Computed values

crystal, symmetry, system, functional, surface energy [J/m²]
In3AlN3P(010) surface, Cm, 10.7 Å slab, r²SCAN, 1.24